Computed values

Calculations on the reaction Zn-O + H2O → Zn-OH + H-O of one molecule with one Zn-O bond in Zn2SiO4 (amorphous) (at one 1.9 Å bond picked as typical, with the attacked Zn bonded to 4 O, and the leaving O to 1 Si and 2 Zn at angles of 113° and 119° to the bond, in the product) with r2SCAN+rVV10 (remark: a learned potential made the glass; other bonds change too; the attacked bond doesn't fully break) yield a Zn(attacked)–O(leaving) distance of 2.21 Å, a distance between the attacked Zn and the O of the molecule of 1.99 Å, a d(O_molecule–H_transferred) of 3.44 Å and a distance d(O–H) between the leaving and transferred atoms of 1.05 Å.